DD-PBE0 on HSE06 geometries predicts that a complex of O at a substitutional site and Ge at a substitutional site in C in No. 227 (charge +1, spin 1/2, about Cs symmetry, nucleus: C with 3 C at 1.48 to 1.50 Å, with the most spin) has an isotropic ¹³C hyperfine coupling constant of 127 MHz, a b(¹³C) (where A∥ = a + 2b) of 76.0 MHz and an integrated spin magnetization in the atom's Voronoi volume of 0.647 electrons.